DFT results

vdW-DF predicts that LuScV₃O₈ (space group #8) (remark: doubtful: it includes the strain energy of another functional's geometry) has an excess enthalpy over a mechanical mixture of C2/m Sc₂V₃O₈ and C2/m Lu₂V₃O₈ of 4.087 meV/atom.